Computed values

Q: What does B2GP-PLYP-D3(BJ)//ωB97X-D3(BJ) give for the gas-phase dissociative electron attachment e⁻ + Si(OH)(OtBu)3 → Si(OH)(OtBu)2 + OtBu⁻ (remark: not checked against measurements)?
A: The minimum energy thermochemically required for the reaction at 0 K is 3.63 eV.

Task: estimate the PBE0-D3(BJ)//ωB97X-D3(BJ) result for the gas-phase dissociative ionization e⁻ + SeH(OMe) → SeH⁺ + OCH3 + 2 e⁻ (remark: not checked against measurements).
Answer: minimum energy thermochemically required for the reaction at 0 K 11.79 eV

Q: What does ωB97M-V//ωB97X-D3(BJ) give for the gas-phase dissociative ionization e⁻ + SiCl2(NEt2) → SiCl(NEt2) + Cl⁺ + 2 e⁻ (remark: not checked against measurements)?
A: The minimum energy thermochemically required for the reaction at 0 K is 15.58 eV.

Task: estimate the ωB97M-V//ωB97X-D3(BJ) result for the gas-phase dissociative ionization e⁻ + SnMe(SiH3) → Sn(SiH3)⁺ + CH3 + 2 e⁻ (remark: not checked against measurements).
Answer: minimum energy thermochemically required for the reaction at 0 K 9.39 eV

Task: estimate the CCSD(T)//ωB97X-D3(BJ) result for the gas-phase dissociative electron attachment e⁻ + SnMe3Br → SnMe3⁻ + Br (remark: not checked against measurements).
Answer: minimum energy thermochemically required for the reaction at 0 K 2.08 eV

Task: estimate the r2SCAN-D4//ωB97X-D3(BJ) result for the formation of the WCl2⁺/O⁻ ion pair in electron collisions with free WOCl2 molecules (remark: not checked against measurements; a ground state's spin is unsure).
Answer: minimum energy thermochemically required for the reaction at 0 K 14.26 eV

Task: estimate the r2SCAN-D4//ωB97X-D3(BJ) result for the gas-phase dissociative ionization e⁻ + MnCp → Mn⁺ + Cp + 2 e⁻ (remark: not checked against measurements).
Answer: minimum energy thermochemically required for the reaction at 0 K 9.83 eV

Task: estimate the ωB97M-V//ωB97X-D3(BJ) result for the SH⁺ + SH + 2e⁻ channel in electron ionization of gaseous H2S2 (parent molecule: disulfane) (remark: not checked against measurements).
Answer: minimum energy thermochemically required for the reaction at 0 K 13.11 eV

Q: What does r2SCAN-D4//ωB97X-D3(BJ) give for the gas-phase ion-pair formation e⁻ + SiH(OSiH3) → Si(OSiH3)⁺ + H⁻ + e⁻ (remark: not checked against measurements)?
A: The minimum energy thermochemically required for the reaction at 0 K is 8.74 eV.

Q: What does PBE0-D3(BJ)//ωB97X-D3(BJ) give for the gas-phase dissociative ionization e⁻ + MoO(acac)2 → Mo(acac)2⁺ + O + 2 e⁻ (acac: acetylacetonato) (remark: not checked against measurements)?
A: The minimum energy thermochemically required for the reaction at 0 K is 11.56 eV.

Q: What does PBE0-D3(BJ)//ωB97X-D3(BJ) give for the OH⁺ + TaO(OH)2 + 2e⁻ fragmentation channel of gas-phase TaO(OH)3 under electron impact (remark: not checked against measurements)?
A: The minimum energy thermochemically required for the reaction at 0 K is 18.34 eV.

Task: estimate the PBE0-D3(BJ)//ωB97X-D3(BJ) result for the gas-phase dissociative ionization e⁻ + Ir(dmae) → Ir⁺ + dmae + 2 e⁻ (dmae: 2-dimethylaminoethoxo) (remark: not checked against measurements; a ground state's spin is unsure).
Answer: minimum energy thermochemically required for the reaction at 0 K 11.98 eV

Q: What does ωB97M-V//ωB97X-D3(BJ) give for the gas-phase dissociative electron attachment e⁻ + Co(acac)2 → Co(acac)⁻ + acac (acac: acetylacetonato) (remark: not checked against measurements)?
A: The minimum energy thermochemically required for the reaction at 0 K is 4.20 eV.

Task: estimate the ωB97M-V//ωB97X-D3(BJ) result for the gas-phase dissociative electron attachment e⁻ + B(SMe)3 → B(SMe)2 + SMe⁻ (remark: not checked against measurements).
Answer: minimum energy thermochemically required for the reaction at 0 K 2.47 eV

Task: estimate the r2SCAN-D4//ωB97X-D3(BJ) result for the gas-phase dissociative electron attachment e⁻ + RuCl(NH2) → RuCl⁻ + NH2 (remark: not checked against measurements).
Answer: minimum energy thermochemically required for the reaction at 0 K 1.68 eV

Q: What does B2GP-PLYP-D3(BJ)//ωB97X-D3(BJ) give for gas-phase InH2⁺ production via e⁻ + InH2(PH3) → InH2⁺ + PH3 + 2e⁻ (remark: not checked against measurements)?
A: The minimum energy thermochemically required for the reaction at 0 K is 7.03 eV.

Task: estimate the PBE0-D3(BJ)//ωB97X-D3(BJ) result for the gas-phase dissociative electron attachment e⁻ + SnMe2(OMe)2 → SnMe2(OMe)⁻ + OCH3 (remark: not checked against measurements).
Answer: minimum energy thermochemically required for the reaction at 0 K 1.40 eV

Task: estimate the PBE0-D3(BJ)//ωB97X-D3(BJ) result for the gas-phase dissociative electron attachment e⁻ + TiH2Cl2 → TiH2Cl + Cl⁻ (remark: not checked against measurements).
Answer: minimum energy thermochemically required for the reaction at 0 K 0.79 eV

Task: estimate the B2GP-PLYP-D3(BJ)//ωB97X-D3(BJ) result for the OH⁺ + IrCl + 2e⁻ fragmentation channel of gas-phase IrCl(OH) under electron impact (remark: not checked against measurements).
Answer: minimum energy thermochemically required for the reaction at 0 K 16.73 eV

Task: estimate the B2GP-PLYP-D3(BJ)//ωB97X-D3(BJ) result for the gas-phase dissociative electron attachment e⁻ + BMe2(OAc) → BMe2⁻ + OAc (remark: not checked against measurements).
Answer: minimum energy thermochemically required for the reaction at 0 K 5.65 eV

Q: What does B2GP-PLYP-D3(BJ)//ωB97X-D3(BJ) give for the gas-phase dissociative ionization e⁻ + BMe(NH3) → BMe⁺ + NH3 + 2 e⁻ (remark: not checked against measurements)?
A: The minimum energy thermochemically required for the reaction at 0 K is 8.94 eV.

Q: What does r2SCAN-D4//ωB97X-D3(BJ) give for the loss of F⁻ from AuF3 on gas-phase electron attachment to leave neutral AuF2 (remark: not checked against measurements)?
A: The minimum energy thermochemically required for the reaction at 0 K is -1.45 eV.

Q: What does ωB97M-V//ωB97X-D3(BJ) give for the gas-phase EI fragmentation GeF3(OH) + e⁻ → [GeF2(OH)]⁺ + F + 2e⁻ (remark: not checked against measurements)?
A: The minimum energy thermochemically required for the reaction at 0 K is 14.51 eV.

Task: estimate the PBE0-D3(BJ)//ωB97X-D3(BJ) result for IrCl3⁻ formation through loss of neutral NH2 in DEA to gaseous IrCl3(NH2) (remark: not checked against measurements; a ground state's spin is unsure).
Answer: minimum energy thermochemically required for the reaction at 0 K -0.68 eV